Within HSE06 ΔSCF on r2SCAN+rVV10 geometries, a C atom (in a molecule with no bond to the surface; bonded to 3 H and N; one of 2 alike) of intact adsorbed HNMe2 on hydroxylated α-quartz SiO2(0001) (9.7 geminal OH/nm²) (at a coverage of 0.70/nm²) (remark: not checked against measurements) is found to have a core-level C 1s binding-energy shift (relative to C bonded to 3 H and N in gaseous HNMe2) of 0.98 eV.
gaseous ReBr⁻ (sextet, anion of: rhenium monobromide) was studied in ωB97X-D3(BJ), where its Re partial atomic charge (Hirshfeld) equals -0.51 e, its Br partial atomic charge (Hirshfeld) equals -0.49 e, its Hirshfeld atomic spin population of rhenium equals 4.82 and its Hirshfeld atomic spin population of bromine equals 0.18.
Within rev-vdW-DF2, substitutional B on one Al site 1.1 Å below the Al-terminated Al3Ta(110) surface is found to have a signed vertical distance of B above the clean slab's top atoms of -1.09 Å, a displacement Δr of B from its nominal lattice site of 0.04 Å, a B–Ta NN distance of 2.58 Å, a B–Al NN distance of 2.66 Å, a net Bader charge of B of -1.00 e and a maximum atomic displacement d_max in the host of 0.14 Å.
wurtzite-type AlN with indium on 25% of the cation sites, filling adjoining basal planes sequentially (σ = 0, Al36In12N48 supercell) was studied in LDA (remark: the same calculation in r2SCAN+rVV10 missed its lab check), where its electromechanical coupling coefficient k_t² equals 4.7 %.
cleavage of the Si–C bond in Si(OH)3-CH3, a molecular model of low-k organosilicate glass, by aqueous HF (3 added explicit waters, c(etchant) = 1 mol/L, along the associative path) was studied in ωB97M-V/SMD//B3LYP-D4 (remark: this method missed its lab check), where its gas-phase electronic contribution to ΔG‡ at 25 °C equals 101.7 kJ mol⁻¹, its continuum solvation contribution to the Gibbs energy of activation at 25 °C equals 3.5 kJ mol⁻¹, its zero-point vibrational energy (ZPVE) contribution to the Gibbs energy of activation at 25 °C equals 4.1 kJ mol⁻¹, its thermal enthalpy term ΔH‡_therm of the Gibbs energy of activation at 25 °C equals -2.5 kJ mol⁻¹ and its −TΔS contribution to ΔG‡ at 25 °C equals 54.2 kJ mol⁻¹.
The etch step (*Si)Ge(OH)3 + HCl(g) → *SiH + GeCl(OH)3(g) (HCl breaking the last Ge-Si back bond) on Si(111), with one H on each top Si atom (1.15 nm² cell) was studied in rev-vdW-DF2//r2SCAN+rVV10 (remark: not checked against measurements), where its E_ads = E(surface + reactant) − E(surface) − E(reactant) equals -0.44 eV, its relative energy of the separated products (separated reactants = 0) equals -0.01 eV, its reaction energy from separated reactants to adsorbed products equals -0.30 eV and its desorption energy E_des of the volatile product equals 0.29 eV.
HfO2 with the antipolar Pbca structure (in-plane cell vectors of the polar phase's (001) plane scaled by +1% biaxial strain, own orientation of lowest energy) was studied in HSE06 on r2SCAN+rVV10 geometries (remark: not checked against measurements), where its relative energy with respect to the ferroelectric Pca2_1 film equals -12.9 meV per formula unit.
Within HISS, oxygen interstitial close to the amorphous Al2O3/amorphous InGaZnO4 interface (amorphous InGaZnO4 layer, 1.5 Å away from interface 1, bonded to 1 oxygen when the charge is +2, and to 1 aluminum and 1 gallium when it is -2) (remark: one site in one model; includes a wider rearrangement of the stack; the defect moves or rebonds away from this site; not converged with the cell's size; its depth differs with its charge; the same calculation in HSE06 missed its lab check) is found to have a Fermi level above the amorphous InGaZnO4 VBM at which charge states +1 and -2 have equal formation energy of 1.71 eV.